First-principles data

compound, space group, functional, remark, "E_mix (ref. CoNi2B3 and FeNi2B3, both C2/m) [meV/atom]"
FeCoNi4B6, Cm, r²SCAN, doubtful: it includes the strain energy of another functional's geometry, -4.131